crystal	case	functional	remark	result
non-crystalline In–Ga–Zn oxide with [In]:[Ga]:[Zn] = 2:1:1	Ga atom (bonded to 4 O; 2.40 Å from the defect) at an O vacancy holding two H (charge +2; as one H on metal and a hydroxyl; the missing O was bonded to 2 Ga and 1 Zn; nearest metals Ga at 1.8 Å, Ga at 1.9 Å, Zn at 2.1 Å, Ga at 2.5 Å and Ga at 3.7 Å)	DFT-r2SCAN	not checked against measurements; a learned potential made the glass; without the cell's charged background, about 0.2 eV higher per unit of positive charge; with the core hole its sign may differ	initial-state Ga 1s core-level binding energy shift relative to the Ga average in the defect-free film 0.47 eV; initial-state Ga 1s core-level binding energy shift relative to the same atom in the defect-free structure 0.44 eV
otherwise clean Al0.5Ga0.5N(10-10)	reaction NH3(g) + CH3* → NH2* + CH4(g) (exchange with a surface group; the molecule's H atom bonds to the surface group's C atom, and the rest of the molecule stays on the surface) at a surface Ga atom, a neighbouring N bears H, 1.27 nm² cell	HSE06-D3(BJ)//r2SCAN+rVV10	not checked against measurements; one random arrangement of the alloy	pre-reaction adsorption energy, negative when bound -1.60 eV; E_rxn (separated products vs. separated reactants) -0.39 eV; energy of the adsorbed products relative to the separated reactants, before desorption -0.70 eV; energy of desorption of the gaseous product 0.31 eV
Hf(NEt2)4 adsorbed on TiN(111), with a full layer of O in the places of the next N, and H on one O in three	coverage 0.62 per nm², reacted: HfC16H42N4 (with H2 from the surface, on O)	rev-vdW-DF2	not checked against measurements; an idealized termination; other products may be lower	reactive adsorption energy from the gas (negative if exothermic) -2.33 eV
amorphous TiO2 with 4.1 OH per nm²	reaction pyridine → C5H5N(H)* (in which the surface's O-H bond parts, with what it took from the surface in brackets), 1.46 nm² cell, gas at 10 Pa	transition-state theory on ωB97M-V//r2SCAN+rVV10	r2SCAN+rVV10 missed its lab check on sticking probabilities; no saddle was found; one patch of a glass that a learned potential made	log10(r_fwd / s⁻¹) per site at 250 °C, reverse reaction neglected 4.4
entrance-channel complex of the gas-phase Ir(CH₂CHCH₂)(CO)₃ + BH₃ → IrH(CO)₃ + BH₂CH₂CHCH₂ exchange reaction	in the singlet electronic state	ωB97M-V//ωB97X-D3(BJ)	not checked against measurements	enthalpy change from the free reactants at 298 K -50.3 kJ/mol
bare Cu(111)	ordered monolayer of the carboxylic acid C11H5F17O2 (R-COOH → RCOO* + ½ H2, R = 1H,1H,2H,2H-perfluorodecyl), 3.04 molecules per nm², 1 per cell	rev-vdW-DF2	this kind of calculation missed its lab check; such changes were mostly too negative	change in work function after coating (Δφ) 0.87 eV
dissociative electron attachment to gas-phase AlBrI yielding Br⁻ and AlI	-	PBE0-D3(BJ)//ωB97X-D3(BJ)	not checked against measurements	thermodynamic energy threshold E_thr at 0 K -0.70 eV
reduced-density amorphous InGaZnO₄ (ρ = 5.24 g cm⁻³)	O atom (bonded to 2 In and 1 Zn at 1.97 to 2.06 Å), melt-quench model no. 7, without defects	HSE06 on r2SCAN geometries	such values missed their lab check; a learned potential made the glass	¹⁷O quadrupolar coupling constant C_Q 3.18 MHz
gaseous GeMe3(OtBu)	name: (tert-butoxy)trimethylgermane	ωB97X-D3(BJ)	-	zero-point vibrational energy 6.462 eV
the reaction CHCHCHC* → CCHCHC* + H* on Mo(110)	-	optB88-vdW//rev-vdW-DF2	not checked against measurements	ΔE of reaction with adsorbates at infinite separation -0.29 eV
gas-phase reaction SiF3(OCH2CF3) → SiF3 + OCH2CF3	-	a collision-limit estimate on ωB97M-V//PBE0-D3(BJ)	not checked against measurements	upper limit of log10 k∞ (k∞ in s⁻¹) at 200 °C -38.1; upper limit of log10 k∞ (k∞ in s⁻¹) at 300 °C -27.9; upper limit of log10 k∞ (k∞ in s⁻¹) at 400 °C -20.8
amorphous In-Zn-O with In:Zn = 1:1	O atom (bonded to 3 In and 1 Zn; 3.80 Å from the defect) at interstitial H (charge +1; as a hydroxyl; nearest metals Zn at 2.4 Å, Zn at 2.6 Å, In at 2.6 Å, In at 2.8 Å and In at 3.0 Å)	LAK on r2SCAN geometries	such values missed their lab check; a learned potential made the glass	¹⁷O quadrupolar coupling constant C_Q -1.40 MHz
reaction 3 MoOCl4(g) + SiCl4(g) + 11 H2(g) → Mo3Si(s) + 16 HCl(g) + 3 H2O(g)	-	rev-vdW-DF2	this method missed its lab check, putting depositions too far uphill	reaction energy (electronic) 4.10 eV; reaction free energy at 200 °C with each gas at 1 bar 1.39 eV; reaction free energy at 300 °C with each gas at 1 bar 0.71 eV; reaction free energy at 400 °C with each gas at 1 bar 0.05 eV
reaction of H₃O⁺(aq) with the low-k SiOCH model cluster Si(OH)F₂-CH₃ that hydrolyzes the Si–C bond	associative attack at 1 molar etchant, with 3 more water molecules included explicitly	PBE0-D3(BJ)/SMD//B3LYP-D4	this method missed its lab check; probably too high, as the hydronium must stay beside the bond	G_rel of the reactant complex (RC) at 25 °C, with the infinitely separated reactants set to zero 27.8 kJ/mol; Gibbs energy of the addition intermediate at 25 °C measured from the isolated reactants 68.2 kJ/mol; ΔG(TS2) vs. separated reactants (Si–C scission, 3 H transfers, 25 °C) 185.9 kJ/mol; product-complex free energy at 25 °C, referenced to the free reactants -35.1 kJ/mol
indium-doped AlN, hexagonal BN-like polymorph with planarity enforced, 33.3% cation-site doping	εxx = εyy = +3% referred to the wurtzite phase's (0001) plane, one SQS realization, Al₃₂In₁₆N₄₈	r2SCAN+rVV10	-	volume/cation 22.46 Å^3; c/a lattice parameter ratio 1.393; average in-plane stress (positive = tensile, negative = compressive) -10.3 GPa
t-HfO₂ (112) slab in vacuum (P42/nmc, 8 cation layers)	Miller indices referred to a 3.6 × 3.6 × 5.2 Å cell, under +1.5% biaxial strain, clean surfaces	r2SCAN+rVV10	not checked against measurements; it may have no barrier to the lower form; only metastable	effective coordination number in cation layer 7, counted from the surface with the higher vacuum level 7.5; effective coordination number in cation layer 8, counted from the surface with the higher vacuum level 4.9